DFT results

Compound  Space group  Case  Method  Result
CaScSb2  I4/mmm  +3.6% (001) biaxial strain  PET-OMat-S (machine-learned potential)  average volume per atom 30.2 A^3/atom
C2H6Cd  P21/c  +6.75% shear strain between [010] and [100]  HSE06+D3  calculated band gap 4.84 eV